| Crystal | Symmetry | observed | Theory | Result |
|---|---|---|---|---|
| GdAlO3 perovskite | Pnma | ordered moment 6.1 μB (for Gd, below 0.83 of the Néel temperature, neutron diffraction) | r2SCAN+rVV10 | largest atomic moment 6.86 μB; magnetisation 0.00 T; lead of parallel spins over the best other order -2 meV per magnetic atom |
| CsCr6O12 | I4/m, no. 87 | - | r2SCAN+U | largest atomic moment 2.00 μB; magnetisation 0.70 T; size of the spin polarisation at Fermi level 100 %; lead of parallel spins over the best other order 20.2 meV per magnetic atom |
| CaMn2Sn2 | I4/mmm, no. 139 | - | r2SCAN | largest atomic moment 3.99 μB; magnetisation 0.00 T; size of the spin polarisation at Fermi level 0.0 %; lead of parallel spins over the best other order -115 meV per magnetic atom |
| LiSc2Ga | Fm-3m, no. 225 | - | r2SCAN | largest atomic moment 0.11 μB; magnetisation 0.06 T; size of the spin polarisation at Fermi level 15 %; lead of parallel spins over the best other order 1 meV per magnetic atom |